Q: What does HSEsol+SOC give for La4Pt4SbP3 [Imm2] (on the lattice of La4Pt4SbAs3)?
A: The theoretical band gap is 0.00 eV.

Task: estimate the HSE06 hybrid DFT result for Al2 Ga1 N4 Sc1 [P3m1] (+0.5% [0001] uniaxial strain).
Answer: theoretical band gap 4.08 eV

Task: estimate the DD-r2SCANH result for cubic LiZnSb.
Answer: theoretical band gap 1.47 eV

Q: What does HSE06 hybrid DFT give for Be4 O3 S1 [Amm2] ((001) in-plane biaxial strain of +2%, no out-of-plane cell relaxation)?
A: The theoretical band gap is 4.21 eV.

Task: estimate the OFR2 result for Cu1 Nb1 Ti2 [Fm3̄m].
Answer: theoretical band gap 0.00 eV

Task: estimate the PBEsol+D3(BJ) result for KZn2InSe4 [I222].
Answer: theoretical band gap 1.49 eV

Task: estimate the WC result for Ru1 Ti4 [I4/m] (using the Zr₄Ru cell parameters).
Answer: theoretical band gap 0.00 eV

As measured, unstrained ZnS (4H, P63mc) has a band gap of 3.85 eV.
Task: estimate the HSE06 hybrid DFT result for 4H-ZnS (-1% [112̄0] uniaxial strain).
Answer: theoretical band gap 3.41 eV